With rev-vdW-DF2, we obtain for LaTeCl in P63mc a hole mass (harmonic mean over directions) of 1.463 m_e, a shear modulus (Hill average) of 16.81 GPa, a Young's modulus (Hill average) of 44.59 GPa, an elastic constant C11 of 61.49 GPa and an elastic constant C12 of 31.59 GPa.